| compound | system | functional | remark | transition level above valence band of amorphous In2O3 (0/-1) [eV] |
|---|---|---|---|---|
| interstitial H near the interface of amorphous HfO2 on amorphous In2O3 | 0.5 Å into the amorphous HfO2 from interface 2, bonded to 1 O at charge +1, bonded to 2 In at charge -1 | HISS | one site in one model; a metastable level in HSE06; its depth differs with its charge; the same calculation in HSE06 missed its lab check | 1.90 |